At the PBEsol level, hexagonal Fe2GaSi [No. 187] shows an atomic volume of 13 Å³ per atom.
Experimentally, Ag0.5Au0.5 (alloy, Fm-3m) has a formation enthalpy of -0.95 kcal/mol (solid solution). According to MS2, rhombohedral AuAg [No. 166] has a formation energy of 0.0 eV/atom.
According to PBE+D3(BJ), hexagonal TaNbS2Te2 [No. 187] (-3% biaxial strain in the (0001) plane) has an atomic volume of 21 Å³ per atom.
At the PBE+D3 level, CsK3Cl4 [Pm-3m] (+1.6% biaxial strain in the (001) plane) (remark: doubtful) shows an atomic volume of 32 Å³ per atom.